First-principles data

TlPbF3 (R3c)
functional: r²SCAN+rVV10
calculated Eg: 3.95 eV